DFT results

SevenNet-l3i5 (machine-learned potential) run on SrPd2In in R-3m finished: Debye temperature derived from elastic moduli = 195.2 K
r²SCAN+D4 run on CTe2 in P42/mnm finished: atomic volume = 36.9 Å3/atom